DFT results

Sc3CuAl2 (P4/mmm) | SevenNet-0 (machine-learned potential) | softest optical mode frequency at q = 0 (negative if unstable): 66.80 cm-1
Fr2 Nb1 Rb1 Te4 (I-42m) | PBEsol | softest optical mode frequency at q = 0 (negative if unstable): 24.31 cm-1
Ag1 Cu6 (Immm) | EAM (force field) | softest optical mode frequency at q = 0 (negative if unstable): 65.72 cm-1
Bi1 C2 Y4 Zn1 (P-6m2) | PBEsol | softest optical mode frequency at q = 0 (negative if unstable): 40.28 cm-1
BaPtGa (P4/nmm) | PBEsol | softest optical mode frequency at q = 0 (negative if unstable): 53.53 cm-1
IrCoGe4 (P4/mmm) | PBEsol | softest optical mode frequency at q = 0 (negative if unstable): 102.2 cm-1
Ag1 In1 Pt1 Sc1 (F-43m) | PBEsol | softest optical mode frequency at q = 0 (negative if unstable): 77.80 cm-1
MnPd4Al5 (P4/mmm) | SevenNet-0 (machine-learned potential) | softest optical mode frequency at q = 0 (negative if unstable): 53.75 cm-1
Al1 C2 Cr4 Ge1 (P-6m2) | SevenNet-l3i5 (machine-learned potential) | softest optical mode frequency at q = 0 (negative if unstable): 53.48 cm-1
Ba2 Co1 N2 (C2/m) | MACE-MPA-0 (machine-learned potential) | softest optical mode frequency at q = 0 (negative if unstable): 56.03 cm-1
Mo8 Nb1 (I4/mmm) | PBEsol | softest optical mode frequency at q = 0 (negative if unstable): 145.6 cm-1
Fe1 Rh4 Si2 (R-3m) | PET-OMat-S (machine-learned potential) | softest optical mode frequency at q = 0 (negative if unstable): 135.7 cm-1